Calculated properties

| formula | symmetry | system | method | remark | result |
|---|---|---|---|---|---|
| formation of [WF$_{7}$]⁻ from [WF$_{6}$(H$_{2}$O)] and F⁻ in water with release of H$_{2}$O | - | - | r2SCAN-D4/SMD//B3LYP-D4 with 12 explicit outer waters | the same calculation in ωB97M-V/SMD missed its lab check; the method's mean absolute error on like measurements is 1.9 log units; a species often fell apart among outer waters | decadic logarithm of the complexation constant at 25 °C 3.1 |
| adatom of boron on the TaSi$_{2}$(10$\bar{1}$2) surface terminated by silicon atoms | - | B at its most stable site, 1.0 atoms/nm² | rev-vdW-DF2 | - | Δz of B from the topmost clean-surface atoms (positive outward) -0.32 Å; B–Si nearest-neighbour distance 1.98 Å; Bader charge on B -1.62 e |
| sublimation 1/2 Fe2(C4H14NSi2)4(s) → FeC8H28N2Si4(g) (C4H14NSi2 has SMILES C[SiH](C)[N-][SiH](C)C) | - | molecular crystal, SG P$\bar{1}$, 1 f.u./primitive cell | r2SCAN+rVV10//rev-vdW-DF2 | the same calculation in rev-vdW-DF2 missed its lab check on differences between like compounds; the crystal's bond lengths may be wrong, to judge by measurements | energy of sublimation in the static-lattice approximation 187.2 kJ mol⁻¹; ΔH$_{sub}$(298 K) estimated as ΔE$_{static}$ − 2RT 182.2 kJ mol⁻¹ |
| zinc-blende SiGe | F-43m | Ga on Si's site, an ordered alloy, in its lowest form at each charge | DD-r2SCAN | not checked against measurements | diagonal component of the isotropic elastic dipole tensor, P$_{11}$ = P$_{22}$ = P$_{33}$ (charge state -1, E$_{F}$ at VBM, positive for lattice expansion) 1.7 eV |